Computed values

We ran harmonic transition-state theory on optB88-vdW//rev-vdW-DF2 on the reaction HMe-amd* → Me-amd* + H* on Al-terminated Ni2Al3(10-11) (HMe-amd: N,N'-dimethylacetamidine, Me-amd: N,N'-dimethylacetamidinate) (remark: the same calculation in rev-vdW-DF2 missed its lab check on barriers) and found that its decadic logarithm of the forward rate coefficient in s⁻¹ at 200 °C is 4.1, its decadic logarithm of the forward rate coefficient in s⁻¹ at 300 °C is 5.8, its decadic logarithm of the forward rate coefficient in s⁻¹ at 400 °C is 7.1, its log10 of the backward rate constant in site⁻¹ s⁻¹ at 300 °C and unit coverages is -2.2 and its log10 of the reaction probability per incident gas molecule at 300 °C is 0.0.
We ran harmonic transition-state theory on r²SCAN+rVV10//rev-vdW-DF2 on the reaction Pt(CH3C(O)CHC(CH2)O)(acac)* → Pt(acac)* + CH3C(O)CHC(CH2)O* on Pt(111) (acac: acetylacetonate) (remark: the same calculation in rev-vdW-DF2 missed its lab check on barriers; DFT didn't follow the whole path; the saddle is mainly another motion than the bond's breaking) and found that its decadic logarithm of the forward rate coefficient in s⁻¹ at 200 °C is 3.4, its decadic logarithm of the forward rate coefficient in s⁻¹ at 300 °C is 5.5, its decadic logarithm of the forward rate coefficient in s⁻¹ at 400 °C is 7.0 and its log10 of the backward rate constant in site⁻¹ s⁻¹ at 300 °C and unit coverages is 8.0.
When the reaction chd* → cyclo[CH2CHCHCHCHCH]* + H* on Ir(111) precovered with 3.1 acac per nm² (1.61 nm² cell, acac: acetylacetonate, chd: 1,3-cyclohexadiene) is calculated with harmonic transition-state theory on optB88-vdW//rev-vdW-DF2 (remark: the same calculation in rev-vdW-DF2 missed its lab check on clean surfaces' barriers; the layer has a lower arrangement that the search missed; the layer rearranges into a higher form than its reference, and a lower one may exist; the search may have missed a lower arrangement of the layer; may be too fast, as any rise to the separated fragments isn't counted), the decadic logarithm of the forward rate coefficient in s⁻¹ at 200 °C is -2.8, the decadic logarithm of the forward rate coefficient in s⁻¹ at 300 °C is -0.7, the decadic logarithm of the forward rate coefficient in s⁻¹ at 400 °C is 0.9 and the log₁₀ of the reaction probability per gas-surface collision at 300 °C, without blocking by the layer is -12.1.
We ran harmonic transition-state theory on r²SCAN+rVV10//rev-vdW-DF2 on the conversion of surface-bound Al(CH$_3$)$_3$ and MoF$_6$ into surface-bound Al(CH$_3$)$_3$F and MoF$_5$ on Mo(111) (remark: the same calculation in rev-vdW-DF2 missed its lab check on barriers; the path may rise further; a lower minimum lies just before the saddle; only an estimate, as no saddle converged; further bonds break past the saddle) and found that its log10 of the site-normalized forward rate constant in s⁻¹ at unit coverages, 200 °C is 9.4, its log10 of the site-normalized forward rate constant in s⁻¹ at unit coverages, 300 °C is 9.6 and its log10 of the site-normalized forward rate constant in s⁻¹ at unit coverages, 400 °C is 9.8.
When the reaction Ni(tmeda)Cl2* → NiCl2* + tmeda* on Ni/Si-terminated NiSi(111) precovered with 7.8 Ni per nm² (1.54 nm² cell, tmeda: tetramethylethylenediamine) is calculated with harmonic transition-state theory on RPBE//rev-vdW-DF2 (remark: an adsorbed state may be short-lived; it may split as it lands; the path may rise further; only an estimate, as no saddle converged; may be too fast, as any rise to the separated fragments isn't counted; may be bound too weakly, as this method favours another spin), the decadic logarithm of the forward rate coefficient in s⁻¹ at 200 °C is 7.1, the decadic logarithm of the forward rate coefficient in s⁻¹ at 300 °C is 8.0 and the decadic logarithm of the forward rate coefficient in s⁻¹ at 400 °C is 8.5.
When the reaction Ru(cymene)(chd)* → Ru(cymene)* + chd* on Ru(0001) precovered with 10.1 H per nm² (1.59 nm² cell, chd: 1,3-cyclohexadiene, cymene: p-cymene) is calculated with harmonic transition-state theory on optB88-vdW//rev-vdW-DF2 (remark: the same calculation in rev-vdW-DF2 missed its lab check on clean surfaces' barriers; the layer rearranges into a higher form than its reference, and a lower one may exist; the search may have missed a lower arrangement of the layer; the path may rise further; only an estimate, as no saddle converged; may be too fast, as any rise to the separated fragments isn't counted), the decadic logarithm of the forward rate coefficient in s⁻¹ at 200 °C is 1.4, the decadic logarithm of the forward rate coefficient in s⁻¹ at 300 °C is 3.4 and the decadic logarithm of the forward rate coefficient in s⁻¹ at 400 °C is 4.9.
We ran harmonic transition-state theory on RPBE//rev-vdW-DF2 on the reaction CH3CH2CHC* → CH3CHCHC* + H* on Al/Ru-terminated RuAl(110) and found that its decadic logarithm of the forward rate coefficient in s⁻¹ at 200 °C is 4.8, its decadic logarithm of the forward rate coefficient in s⁻¹ at 300 °C is 6.1, its decadic logarithm of the forward rate coefficient in s⁻¹ at 400 °C is 7.0 and its log10 of the backward rate constant in site⁻¹ s⁻¹ at 300 °C and unit coverages is 4.7.
We ran harmonic transition-state theory on rev-vdW-DF2 on the reaction Rh(hfac)(CO)2* → Rh(CO)2* + hfac* on Rh(111) precovered with 0.6 hfac per nm² (1.57 nm² cell, hfac: hexafluoroacetylacetonate) (remark: this method missed its lab check on clean surfaces' barriers; the saddle is mainly another motion than the bond's breaking; may be too fast, as any rise to the separated fragments isn't counted) and found that its decadic logarithm of the forward rate coefficient in s⁻¹ at 200 °C is 4.5, its decadic logarithm of the forward rate coefficient in s⁻¹ at 300 °C is 6.0, its decadic logarithm of the forward rate coefficient in s⁻¹ at 400 °C is 7.1 and its log₁₀ of the reaction probability per gas-surface collision at 300 °C, without blocking by the layer is 0.0.
When the reaction Al(N(CH$_3$)$_2$)2* + ZrF$_4$* → Al(N(CH$_3$)$_2$)2F* + ZrF$_3$* on Al-terminated D023-ZrAl$_3$(110) is calculated with harmonic transition-state theory on RPBE//rev-vdW-DF2, the log10 of the site-normalized forward rate constant in s⁻¹ at unit coverages, 200 °C is 4.2, the log10 of the site-normalized forward rate constant in s⁻¹ at unit coverages, 300 °C is 5.8, the log10 of the site-normalized forward rate constant in s⁻¹ at unit coverages, 400 °C is 6.9 and the log10 of the backward rate constant in site⁻¹ s⁻¹ at 300 °C and unit coverages is 8.3.
When SiI$_2$CH$_3$(ads) → SiICH$_3$(ads) + I(ads) on clean Si-terminated ZrSi$_2$(021), axes c < a < b is calculated with harmonic transition-state theory on rev-vdW-DF2 (remark: this method missed its lab check on barriers), the decadic logarithm of the forward rate coefficient in s⁻¹ at 200 °C is 10.1, the decadic logarithm of the forward rate coefficient in s⁻¹ at 300 °C is 10.6, the decadic logarithm of the forward rate coefficient in s⁻¹ at 400 °C is 11.0 and the log10 of the backward rate constant in site⁻¹ s⁻¹ at 300 °C and unit coverages is 3.4.
We ran harmonic transition-state theory on r²SCAN+rVV10//rev-vdW-DF2 on the reaction AlHI2* → AlI2* + H* on Al/Cu-terminated η2-CuAl(001) (axes b < c < a) (remark: the same calculation in rev-vdW-DF2 missed its lab check on barriers) and found that its decadic logarithm of the forward rate coefficient in s⁻¹ at 200 °C is 7.5, its decadic logarithm of the forward rate coefficient in s⁻¹ at 300 °C is 8.5, its decadic logarithm of the forward rate coefficient in s⁻¹ at 400 °C is 9.3, its log10 of the backward rate constant in site⁻¹ s⁻¹ at 300 °C and unit coverages is 9.9 and its log10 of the reaction probability per incident gas molecule at 300 °C is 0.0.
We ran harmonic transition-state theory on RPBE//rev-vdW-DF2 on the elementary step *CH$_3$CH$_2$CH$_2$ → *CH$_3$CH$_2$CH + *H on tetragonal-phase MoSi$_2$(110) with mixed Mo/Si termination and found that its decadic logarithm of the forward rate coefficient in s⁻¹ at 200 °C is 6.3, its decadic logarithm of the forward rate coefficient in s⁻¹ at 300 °C is 7.5, its decadic logarithm of the forward rate coefficient in s⁻¹ at 400 °C is 8.4 and its log10 of the backward rate constant in site⁻¹ s⁻¹ at 300 °C and unit coverages is 7.3.